Simulation summary

Compound, Symmetry, Case, Method, Remark, Result
cleavage of the Si–Cl bond in Si(SiH3)3–Cl (a cluster model of halogen-etched silicon) by HF in aqueous solution, -, "4 additional explicit waters, etchant concentration 1 mol/L, direct mechanism with no adduct formation, alternative to the lowest-energy path located", ωB97M-V/C-PCM//B3LYP-D4, this method missed its lab check, Gibbs free energy barrier at 25 °C (largest rise from the reactants or any preceding minimum) 45.6 kJ/mol
interstitial O near the interface of orthorhombic HfO2(100) on amorphous SiO2, -, "0.1 Å into the orthorhombic HfO2 from interface 1, bonded to 1 Hf + 1 O at charge +1, bonded to 1 Hf + 1 Si at charge -2", hybrid DFT (HSE06), one site in one model, "total spin magnetization in charge state +1 1 μB; closest-neighbor bond length of the O atom, to another O, charge state +1 1.308 angstrom; IAO charge of the O atom, charge state +1 -0.09 e; maximum on-site spin moment from Hirshfeld partitioning, on O, charge state +1 0.63 μB"
"β-Si3N4(0001) (NH2: 6.0 nm⁻², NH: 6.0 nm⁻²)", -, "etch step (*N)ZrF3 + HCl(g) → *NH + ZrClF3(g) (HCl breaking the last Zr-N back bond; once the site has reacted with 2 HF; Zr in place of the reacting Si atom; the site also has a dative bond to *NH2), 1.50 nm² supercell", r²SCAN+rVV10, not checked against measurements, reaction energy ΔEr (free reactants → free products) 0.54 eV
ferroelectric orthorhombic (Pca2_1) Hf0.5Zr0.5O2(001) sandwiched between short-circuited Cu(001) electrodes, -, "film thickness 8 cation planes, chemically ordered alloy, face-centered cubic copper strained in-plane to match the film, atomically sharp interfaces, single-domain state, P measured from cubic fluorite", RPBE on r²SCAN+rVV10 geometries, the same calculation in r2SCAN+rVV10 missed its lab check; includes any change in the interface's bonding, change in electron barrier height on polarisation reversal (pointing away from the electrode minus towards it) -0.34 eV
Ta4N5, I4/m, "Pt in solid solution, rich limits from the elemental reference phases or the onset of spontaneous vacancy formation, neglecting secondary compound phases", PBEsol on r²SCAN geometries, not checked against measurements, "activation energy for interstitial diffusion at equilibrium under Ta-rich conditions, referenced to the most stable site 7.48 eV; activation energy for interstitial diffusion at equilibrium under N-rich conditions, referenced to the most stable site 6.15 eV"
amorphous In-Zn oxide (In:Zn = 5:1), -, "O atom (bonded to 3 In and 1 Zn at 2.06 to 2.30 Å), defect-free, quenched sample 7", HSE06 on r²SCAN geometries, such values missed their lab check; a learned potential made the glass, ¹⁷O QCC (C_Q) -1.73 MHz
"Hf0.5Zr0.5O2:Tb (Pca2₁, 18.8% cation-site substitution, 4.69% of O sites vacant for charge balance)", -, "fully relaxed Hf13Zr13Tb6O61 supercell, one special quasi-random structure", r²SCAN+rVV10, the polar phase is strongly distorted; a more distorted form of the stress-free polar phase is lower, "one third of the trace of the static dielectric tensor at fixed strain 26.3; long-axis (a) static dielectric constant, strain-clamped 21.6; low-frequency dielectric constant along [010], clamped cell 24.6; ε33^S (static, polar axis c) 32.8"
heavily Mn-doped Si3Ge (P-4m2) with 2.08% substitution on the Si sublattice (7.5×10²⁰ cm⁻³), -, "ordered alloy, neutral dopants (periodic supercell), site neighbored by 2 Si and 2 Ge, pristine r2SCAN lattice, site symmetry mm2, spin-orbit coupling excluded", DFT (r2SCAN), "not checked against measurements; another form is close in energy, and other methods may prefer it; its carriers are neither clearly free nor bound; the valence band edge is ill-defined", "band centre of the minority-spin Mn d states in the conduction band above the VBM 1.58 eV; minimum energy of the minority-spin Mn d band within the conduction band, measured from the valence-band edge 0.90 eV; top of the minority-spin Mn d-derived conduction-band states, measured from the valence band maximum 2.47 eV; filling of the minority-spin CB level with Mn d character 0.0 %; fraction on the manganese atom of the minority-spin Mn d level in the conduction band 45 %"
wurtzite AlN, P63mc, "Y on Al's site next to interstitial N, charge +1, spin 1, about C1 symmetry, nucleus: Al with 4 N at 1.81 to 1.86 Å, 1.81 Å from the atom with the most spin", PBEsol on HSE06 geometries, -, ²⁷Al quadrupolar coupling constant 11.0 MHz; net spin within the atom's Voronoi cell 0.033 electrons
anatase TiO2(001) hydroxylated to 4.7 terminal OH groups/nm², -, "surface O atom (bonded to Ti, and to Ga of the adsorbate; accepting an H bond from O; 0.1 Å below the adsorbate-free surface's top heavy atom) beside the adsorbed product of the step O-H* + GaMe3 → O-GaMe2* + CH4, areal coverage of 0.78 per square nanometer", PBEsol ΔSCF on r²SCAN+rVV10 geometries, "its lab check passed, but had no case like this; the real surface's full reconstruction is left out; the product may have lower forms", "O 1s binding energy (referenced to the vacuum level of the adsorbate-free surface, calibrated to one measured line) 535.61 eV; O 1s binding energy shift relative to the substrate peak -0.08 eV"
monoclinic HfO2, P21/c, "pair made of substitutional In on the Hf site and interstitial H (In_Hf–H_i), total magnetic moment 1 μB for q = -1 and 0 μB for q = -2, metastable configuration at q = -2", HISS, one charge is never the lowest (negative U); a lower electronic state was found; the pair isn't bound at some charges; such values missed their lab check, structural relaxation energy of the q = -1 state from the atomic positions of the q = -2 state 0.90 eV; Huang–Rhys factor S for relaxation in charge state -1 from the geometry of charge state -2 25; effective harmonic phonon energy of the q = -1 potential energy curve in the -1/-2 configuration coordinate diagram 28 meV; structural relaxation energy of the q = -2 state from the atomic positions of the q = -1 state 0.68 eV; Huang–Rhys factor S for relaxation in charge state -2 from the geometry of charge state -1 18; effective harmonic phonon energy of the q = -2 potential energy curve in the -1/-2 configuration coordinate diagram 28 meV
third transition state in the aqueous cleavage of the Si-N bond of SiF2-NH in the ring SiF2NH(SiH2NH) (a cluster model of silicon nitride) by HF, -, "3 further explicit waters, etchant at 1 mol/L, associative path; at this point: Si-N breaks", ωB97M-V/SMD//B3LYP-D4, -, WBI(Si–N_leaving) 0.17; IAO-derived charge of the silicon center 2.02 e; IAO-derived partial atomic charge on the N being displaced -1.02 e
V_P near the interface of HfO2 with the In-terminated (001) face of InP, -, "4.9 Å into the InP from interface 2, the lower cation-terminated (001) face of InP against HfO2, at a site bonded to 4 In", HISS, one site in one model; shallow levels aren't counted, charge state with minimum formation energy at the InP VBM 1 e; stable charge state for the Fermi level at the InP conduction band minimum -1 e
Mn interstitial in a-Si2N2O, -, "ground-state site in each structural model, averaged over models", DD-PBE0 on r²SCAN geometries, not checked against measurements; a learned potential made the glass; the guest binds to a flaw of the glass in some cells; this method may prefer other sites, (0/2+) CTL above the VBM 2.71 eV
gas-phase dissociative ionization e⁻ + MgPhCl → MgPh⁺ + Cl + 2 e⁻, -, -, r²SCAN-D4//ωB97X-D3(BJ), not checked against measurements, 0 K thermochemical threshold energy 11.45 eV
tetragonal P42/nmc ZrO2 with Al substituting 6.25% of the cation sites and H substituting 3.12% of the anion sites, -, "fully relaxed Zr30Al2O62H2 supercell, one special quasi-random structure", DFT (LDA), the same calculation in r2SCAN+rVV10 missed its lab check, relative energy with respect to the ferroelectric Pca2_1 phase -13.2 meV per formula unit